A15 V₃Pd (space group Pm-3n) (under uniaxial strain of +1% in the [111] direction) was studied in DFT-PBEsol, where its N(E) within ~0.2 eV of EF equals 1.606 states/eV per atom, its energy difference ΔE with respect to the unstrained lattice equals 0.725 meV atom⁻¹ and its uniaxial tensile stress (negative in compression) equals 1.782 GPa. MoIrCo6 (space group P4/mmm) was studied in OFR2, where its N(E) within ~0.2 eV of EF equals 1.116 states/eV per atom, its spin polarization near the Fermi level equals -4.56 % and its maximum atom-resolved spin moment equals 1.156 μB.